| Crystal | Space group | Functional | Remark | Result |
|---|---|---|---|---|
| Ga5As3Te3 | Pmm2 | Boltzmann equation in r²SCAN | without scattering by electrons | κL anisotropy (max/min) at 300 K from the r²SCAN phonon BTE 2.43; minimum over directions of the lattice thermal conductivity κl at 300 K from r2SCAN Boltzmann transport 4.34 W/(m·K); κl,avg (300 K, phonon BTE, r2SCAN) 6.69 W/(m·K) |
| AgCuSnTe4Zn | I-4 | Boltzmann equation in r²SCAN | without scattering by electrons | κL anisotropy (max/min) at 300 K from the r²SCAN phonon BTE 1.20; minimum over directions of the lattice thermal conductivity κl at 300 K from r2SCAN Boltzmann transport 3.04 W/(m·K); κl,avg (300 K, phonon BTE, r2SCAN) 3.45 W/(m·K) |
| Re4As6Se3 | R3m | Boltzmann equation in r²SCAN | without scattering by electrons | κL anisotropy (max/min) at 300 K from the r²SCAN phonon BTE 1.03; minimum over directions of the lattice thermal conductivity κl at 300 K from r2SCAN Boltzmann transport 12.60 W/(m·K); orientationally averaged κ_lat at 300 K from r2SCAN 12.73 W/(m·K) |
| BaMnTeO6 | P312 | Boltzmann equation in r²SCAN | without scattering by spins | κL anisotropy (max/min) at 300 K from the r²SCAN phonon BTE 1.97; minimum over directions of the lattice thermal conductivity κl at 300 K from r2SCAN Boltzmann transport 4.98 W/(m·K); orientationally averaged κ_lat at 300 K from r2SCAN 8.2 W/(m·K) |
| C3Hf4Pd | R-3m | Boltzmann equation in r²SCAN+rVV10 | without scattering by electrons; metallic, and in good metals electrons carry most of the heat; the lattice part leaves out scattering by electrons, so may be too high | κL anisotropy (max/min) at 300 K from the r²SCAN phonon BTE 2.37; minimum over directions of the lattice thermal conductivity κl at 300 K from r2SCAN Boltzmann transport 2.94 W/(m·K); κl,avg (300 K, phonon BTE, r2SCAN) 5.63 W/(m·K); orientationally averaged lattice contribution to the thermal conductivity for a crystallite size of 20 nm at 300 K (vdW-corrected r2SCAN) 2.91 W/(m·K) |
| ordered GeTe0.875Se0.125 | R3m | Boltzmann equation in r²SCAN+rVV10 | - | κL anisotropy (max/min) at 300 K from the r²SCAN phonon BTE 1.59; minimum over directions of the lattice thermal conductivity κl at 300 K from r2SCAN Boltzmann transport 1.74 W/(m·K); average relative linewidth ⟨Γ/ω⟩ at 300 K from the r2SCAN phonon Boltzmann equation 1.72 %; average κ_lat (r2SCAN+vdW, 300 K) 2.43 W/(m·K) |
| CrLaO6Te | P-31c | Boltzmann equation in r²SCAN | without scattering by spins | κL anisotropy (max/min) at 300 K from the r²SCAN phonon BTE 1.38; κ_lat along the lowest-conductivity axis (T = 300 K, r²SCAN) 6.16 W/(m·K); κl,avg (300 K, phonon BTE, r2SCAN) 7.74 W/(m·K) |
| Be3Te4Zn | P-43m | Boltzmann equation in r²SCAN | - | κL anisotropy (max/min) at 300 K from the r²SCAN phonon BTE 1.00; minimum over directions of the lattice thermal conductivity κl at 300 K from r2SCAN Boltzmann transport 24.37 W/(m·K); mean relative phonon linewidth at 300 K (r2SCAN) 0.5 %; κl,avg (300 K, phonon BTE, r2SCAN) 24.37 W/(m·K) |
| Gd2MoO6 | C2/c | Boltzmann equation in r²SCAN | without scattering by spins | κL anisotropy (max/min) at 300 K from the r²SCAN phonon BTE 1.39; minimum over directions of the lattice thermal conductivity κl at 300 K from r2SCAN Boltzmann transport 2.30 W/(m·K); orientationally averaged κ_lat at 300 K from r2SCAN 2.6 W/(m·K) |
| chalcopyrite BeGeP2 | - | Boltzmann equation in r²SCAN | - | κL anisotropy (max/min) at 300 K from the r²SCAN phonon BTE 1.05; minimum over directions of the lattice thermal conductivity κl at 300 K from r2SCAN Boltzmann transport 66.38 W/(m·K); mean relative phonon linewidth at 300 K (r2SCAN) 0.2 %; κl,avg (300 K, phonon BTE, r2SCAN) 67.59 W/(m·K) |
| Sn2MoO6 | P42/mnm | Boltzmann equation in r²SCAN | without scattering by spins | κL anisotropy (max/min) at 300 K from the r²SCAN phonon BTE 1.10; minimum over directions of the lattice thermal conductivity κl at 300 K from r2SCAN Boltzmann transport 15.15 W/(m·K); κl,avg (300 K, phonon BTE, r2SCAN) 16.13 W/(m·K) |
| HgCd2Se3 | Cc | Boltzmann equation in r²SCAN+rVV10 | - | κL anisotropy (max/min) at 300 K from the r²SCAN phonon BTE 1.18; minimum over directions of the lattice thermal conductivity κl at 300 K from r2SCAN Boltzmann transport 0.64 W/(m·K); average relative linewidth ⟨Γ/ω⟩ at 300 K from the r2SCAN phonon Boltzmann equation 4.22 %; κl,avg (300 K, phonon BTE, r2SCAN) 0.71 W/(m·K) |
| CdCu2S2SnTe2 | Fmm2 | Boltzmann equation in r²SCAN | without scattering by electrons | κL anisotropy (max/min) at 300 K from the r²SCAN phonon BTE 1.48; minimum over directions of the lattice thermal conductivity κl at 300 K from r2SCAN Boltzmann transport 2.84 W/(m·K); κl,avg (300 K, phonon BTE, r2SCAN) 3.56 W/(m·K) |
| GdO4V2 | I41/amd | Boltzmann equation in r²SCAN | without scattering by electrons or spins | κL anisotropy (max/min) at 300 K from the r²SCAN phonon BTE 1.26; minimum over directions of the lattice thermal conductivity κl at 300 K from r2SCAN Boltzmann transport 5.99 W/(m·K); orientationally averaged κ_lat at 300 K from r2SCAN 7 W/(m·K) |
| Tl2O3 (thallium(III) oxide) | R-3c | Boltzmann equation in r²SCAN | without scattering by electrons | κL anisotropy (max/min) at 300 K from the r²SCAN phonon BTE 1.16; minimum over directions of the lattice thermal conductivity κl at 300 K from r2SCAN Boltzmann transport 6.08 W/(m·K); orientationally averaged κ_lat at 300 K from r2SCAN 6.71 W/(m·K) |
| B2CrO6Sc | R-3 | Boltzmann equation in r²SCAN | without scattering by spins | κL anisotropy (max/min) at 300 K from the r²SCAN phonon BTE 1.26; minimum over directions of the lattice thermal conductivity κl at 300 K from r2SCAN Boltzmann transport 20.80 W/(m·K); orientationally averaged κ_lat at 300 K from r2SCAN 24.4 W/(m·K) |
| Mg2Te3Zn | Cc | Boltzmann equation in r²SCAN | - | κL anisotropy (max/min) at 300 K from the r²SCAN phonon BTE 1.12; minimum over directions of the lattice thermal conductivity κl at 300 K from r2SCAN Boltzmann transport 10.25 W/(m·K); average relative linewidth ⟨Γ/ω⟩ at 300 K from the r2SCAN phonon Boltzmann equation 0.90 %; orientationally averaged κ_lat at 300 K from r2SCAN 10.7 W/(m·K) |
| Ac6IrO12 | R-3 | Boltzmann equation in r²SCAN | without scattering by spins | κL anisotropy (max/min) at 300 K from the r²SCAN phonon BTE 1.17; minimum over directions of the lattice thermal conductivity κl at 300 K from r2SCAN Boltzmann transport 3.21 W/(m·K); orientationally averaged κ_lat at 300 K from r2SCAN 3.39 W/(m·K) |
| GdSbTe3 | R3m | Boltzmann equation in r²SCAN+rVV10 | without scattering by spins | κL anisotropy (max/min) at 300 K from the r²SCAN phonon BTE 2.85; minimum over directions of the lattice thermal conductivity κl at 300 K from r2SCAN Boltzmann transport 0.97 W/(m·K); average κ_lat (r2SCAN+vdW, 300 K) 2.17 W/(m·K) |
| BaBi2OSc2 | P4/mmm | Boltzmann equation in r²SCAN+rVV10 | without scattering by electrons; metallic, and in good metals electrons carry most of the heat; the lattice part leaves out scattering by electrons, so may be too high | κL anisotropy (max/min) at 300 K from the r²SCAN phonon BTE 2.40; minimum over directions of the lattice thermal conductivity κl at 300 K from r2SCAN Boltzmann transport 1.78 W/(m·K); κl,avg (300 K, phonon BTE, r2SCAN) 3.44 W/(m·K) |
| AlO4Ru | P21/c | Boltzmann equation in r²SCAN | without scattering by spins | κL anisotropy (max/min) at 300 K from the r²SCAN phonon BTE 1.36; minimum over directions of the lattice thermal conductivity κl at 300 K from r2SCAN Boltzmann transport 23.36 W/(m·K); orientationally averaged κ_lat at 300 K from r2SCAN 26.3 W/(m·K) |
| CrSe4TiV | Cm | Boltzmann equation in r²SCAN | without scattering by spins | κL anisotropy (max/min) at 300 K from the r²SCAN phonon BTE 1.40; minimum over directions of the lattice thermal conductivity κl at 300 K from r2SCAN Boltzmann transport 5.06 W/(m·K); orientationally averaged κ_lat at 300 K from r2SCAN 6.03 W/(m·K) |
| ordered MgSe0.75S0.25 | R3m | Boltzmann equation in r²SCAN | - | κL anisotropy (max/min) at 300 K from the r²SCAN phonon BTE 1.48; minimum over directions of the lattice thermal conductivity κl at 300 K from r2SCAN Boltzmann transport 12.91 W/(m·K); mean relative phonon linewidth at 300 K (r2SCAN) 0.7 %; κl,avg (300 K, phonon BTE, r2SCAN) 17.07 W/(m·K) |
| GdLaO2 | R-3m | Boltzmann equation in r²SCAN | without scattering by electrons or spins; metallic, and in good metals electrons carry most of the heat; the lattice part leaves out scattering by electrons, so may be too high | κL anisotropy (max/min) at 300 K from the r²SCAN phonon BTE 1.49; minimum over directions of the lattice thermal conductivity κl at 300 K from r2SCAN Boltzmann transport 21.22 W/(m·K); κl,avg (300 K, phonon BTE, r2SCAN) 28.19 W/(m·K); average lattice thermal conductivity at 300 K for a grain size of 50 nm (r2SCAN) 11.0 W/(m·K) |